Calculated properties

| Crystal | Symmetry | Case | Method | Remark | Result |
|---|---|---|---|---|---|
| gas-phase reaction AlH2(tBu) → AlH3 + Me2C=CH2 | - | - | CCSD(T)//PBE0-D3(BJ) | not checked against measurements | reaction enthalpy at 298 K 82.4 kJ/mol |
| Ir adatom on Rh(100) | - | - | transition-state theory on RPBE with r2SCAN+rVV10's prefactor | the same calculation in r2SCAN+rVV10 missed its lab check on barriers; functionals disagree on its spin | per-path rate constant for hopping in the lowest-barrier direction at 25 °C 1.4e-06 s⁻¹; per-path rate constant for hopping in the lowest-barrier direction at 100 °C 0.0064 s⁻¹; per-path rate constant for hopping in the lowest-barrier direction at 250 °C 94 s⁻¹; per-path rate constant for hopping in the lowest-barrier direction at 400 °C 19000 s⁻¹ |
| H_i point defect near the interface of a-Al2O3 on a-In3GaZn2O8 | - | host a-Al2O3, depth from interface 2: 0.5 Å, bonded neighbors: 1 O at q = +1, 1 In and 1 Zn at q = -1 | HSE06 | one site in one model; a metastable level; this method missed its lab check | Fermi level above the amorphous In3GaZn2O8 VBM at which charge states 0 and -1 have equal formation energy 1.13 eV; thermodynamic transition level (0/-1), energy below the conduction band minimum of amorphous In3GaZn2O8 1.13 eV; Fermi level above the amorphous Al2O3 VBM at which charge states 0 and -1 have equal formation energy 1.62 eV; thermodynamic transition level (0/-1), energy below the conduction band minimum of amorphous Al2O3 3.82 eV |
| dissociation of adsorbed MoOI into MoI* and O* on Si-terminated Mo3Si(110) | - | - | harmonic transition-state theory on optB88-vdW//rev-vdW-DF2 | the same calculation in rev-vdW-DF2 missed its lab check on barriers | log10 of the forward rate constant in s⁻¹ at 200 °C 2.9; log10 of the forward rate constant in s⁻¹ at 300 °C 4.7; log10 of the forward rate constant in s⁻¹ at 400 °C 6.0; log10 k_b (s⁻¹ per site, unit coverages) at 300 °C 8.4 |
| amorphous In-Ga-Zn oxide (In:Ga:Zn = 2:1:1) | - | O atom (bonded to 2 In, 1 Ga and 1 Zn; 3.68 Å from the defect) at an O vacancy holding one H (charge +1; as H on metal; the missing O was bonded to 1 In, 1 Ga and 2 Zn; nearest metals In at 1.9 Å, Zn at 2.0 Å, Zn at 2.1 Å, Ga at 2.2 Å and Ga at 3.6 Å) | LAK on r2SCAN geometries | such values missed their lab check; a learned potential made the glass | ¹⁷O quadrupole coupling C_Q (eQV_zz/h) -0.64 MHz |
| an O vacancy near the interface of amorphous Al2O3 on amorphous InGaZnO4 | - | 2.5 Å into the amorphous InGaZnO4 from interface 2, at a site bonded to 1 Ga + 2 In + 1 Zn, Fermi level at the VBM of amorphous InGaZnO4, against O2 molecules | r2SCAN | one site in one model; a nearby site is lower; a lower state of another sort isn't counted; a lower structure may be missing; not checked against measurements | E_f (q = +2) 1.06 eV |
| AlN(0001) with a mixed 3:1 NH2:NH3 termination, one group on every top Al atom | - | reaction N-H* + HfCp(NMe2)3 → N-Hf(NMe2)3* + CpH (HfCp(NMe2)3 = (cyclopentadienyl)tris(dimethylamido)hafnium), simulation cell cross-section 1.00 nm² | HSE06-D3(BJ)//r2SCAN+rVV10 | not checked against measurements; other bonds change too; the polar slab has an unscreened field | E(separated products) − E(separated reactants) 0.54 eV |
| bond-breaking step CO2* → CO* + O* on carbon-precovered molybdenum (110), 5.3 C nm⁻² | - | cell cross-section 1.12 nm^2 | rev-vdW-DF2 | the layer has a lower arrangement that the search missed; the surface itself rearranges | transition-state C–O bond length for the bond being broken 1.85 Å; magnitude of the imaginary frequency at the transition state in the rigid-slab approximation 380 cm⁻¹; net Bader charge on the adsorbate in the activated complex -1.49 e; zero-point energy contribution to the forward activation barrier -0.05 eV |
| β-Si3N4(0001) functionalized with NH2 at 6.0/nm² and NH at 6.0/nm² | - | band of the N-H stretch of hydrogen-bonded NH bonded to Hf and Si (one mode per cell) at the reacting site after the step N-H* + HfCp(NMe2)3 → N-Hf(C5H5)(NMe2)2* + HNMe2, supercell cross-section 1.5 nm² | rev-vdW-DF2 | not checked against measurements; the product may have lower forms | I_IR per cell (E ⊥ surface) 46 km/mol |
| O-deficient t-HfO2 (P42/nmc) with 6.25% of O sites vacant and uncompensated | - | fully relaxed Hf32O60 supercell | PBEsol | not checked against measurements; the tetragonal cell is distorted, and is tetragonal only on average; the gap is narrow, which makes responses unsure | tr(ε_∞)/3 6.67 |
| Al | Fm-3m | substitutional Bi on the Al site at the (111) intrinsic stacking fault | r2SCAN (VASP) | this method missed its lab check | change in fault energy per 1% of sites, estimated for a dilute random solid solution -9.7 mJ/m² |
| pristine (100) surface of TiN | - | inhibitor layer of butanal (bound by butanal → C4H7O* + ½ H2), simulation cell cross-section 1.78 nm² | RPBE//r2SCAN+rVV10 | r2SCAN+rVV10 missed its lab check on layers' densities and losses | saturation density of molecules, until sites are exhausted or further molecules bind over 0.7 eV more weakly than the first 5.0 molecules per nm² |